{"compound": "tetragonal Hf₄N₃", "space_group": "I4/mmm", "method": "r²SCAN+D3(BJ)", "formation enthalpy [eV atom⁻¹]": -1.68}